SiC in P6$_3$mc, no. 186, Cr_Si at the Si core of the basal-plane 30° Shockley partial dislocation, 4H polytype, Burgers vector 1/3⟨1-100⟩, line along ⟨11-20⟩, glide plane (0001), core structure: glide set, with its core atoms paired along the line, one defect per 12.3 Å of line; r²SCAN (remark: this method missed its lab check in Si); binding energy to the dislocation (positive if they attract, charge 0) 0.48 eV; binding energy to the dislocation (positive if they attract, charge +1) 0.93 eV; binding energy to the dislocation (positive if they attract, charge -1) 0.91 eV